second transition state in the aqueous cleavage of the Ge-O bond of GeH(GeH3)2-OH (a cluster model of germanium) by water, 3 further explicit waters, in pure water, associative path; at this point: Ge-O breaks and 2 H transfers; ωB97M-V/SMD//B3LYP-D4; WBI of the Ge–O bond to the leaving group 0.27; IAO partial charge of the central Ge 0.51 e; charge of the departing O atom in the intrinsic atomic orbital basis -0.73 e
second intermediate in the aqueous cleavage of the Ge-O bond of Ge(OH)3-OGe(OH)3 (a cluster model of GeO2) by water, 2 further explicit waters, in pure water, associative path; at this point: adduct; ωB97M-V/SMD//B3LYP-D4; WBI of the Ge–O bond to the leaving group 0.55; IAO partial charge of the central Ge 1.72 e; charge of the departing O atom in the intrinsic atomic orbital basis -0.96 e